Computed values

r2SCAN+rVV10 run on H-covered AlN(0001)-2×2 with N adatoms, neutral Sb atom on N's site, 1.00 nm² cell (remark: includes a rearrangement of the surface) finished: mean length of the Sb atom's bonds to the host (in an adatom's place) = 2.72 Å, mean length of the Sb atom's bonds to the host (in the second atomic layer) = 2.59 Å, mean length of the Sb atom's bonds to the host (in the fourth atomic layer) = 2.52 Å